DFT results

Task: estimate the LDA (VWN) result for Mg4 S1 Te3 [Amm2] (remark: doubtful: it includes the strain energy of another functional's geometry).
Answer: energy of mixing from MgTe and MgS in the P42/mnm structure 31.45 meV/atom

Q: What does HSE06 give for Mg4 S3 Te1 [Amm2] (remark: doubtful: the cell and its end members may not have kept one structure)?
A: The energy of mixing from MgTe and MgS in the P42/mnm structure is 39.46 meV/atom.